First-principles data

| crystal | case | functional | remark | NQCC C_Q for ²H [MHz] | electric field gradient asymmetry parameter |
|---|---|---|---|---|---|
| amorphous InGaZnO4 | H atom (neighbours In at 1.78 Å (which has 3 O), In at 2.14 Å (5 O); nearest O at 2.66 and 2.81 Å) at an O vacancy holding two H (charge 0; as two H on metals; the missing O was bonded to 3 In and 1 Zn; nearest metals In at 2.1 Å, In at 2.3 Å, Zn at 2.3 Å, In at 2.4 Å and Zn at 2.9 Å) | HSE06 on r2SCAN geometries | such values missed their lab check, which had only other elements; a learned potential made the glass; includes a lasting rearrangement of the glass | 0.060 | 0.16 |